DFT results

| compound | symmetry | case | theory | remark | result |
|---|---|---|---|---|---|
| LaOAt | P4/nmm, tetragonal | nanosheet, 2 layers | HSE06+D3 | - | electron affinity (EA) 2.21 eV |
| Mg2Si | P4/nmm, tetragonal | neutral silicon vacancy (VSi), 24-atom cell | mBEEF | doubtful | density of states within about 0.4 eV of the Fermi energy 0.228 states/eV per atom |
| Ti8Si2C3N3 | P-3m1 | - | OFR2 | - | density of states within about 0.4 eV of the Fermi energy 0.324 states/eV per atom |
| Cs2NaCoF6 | R-3m | Ca substituting for Na, 1 in 4 | r²SCAN | - | total spin moment ms of the cell 15 μ_B |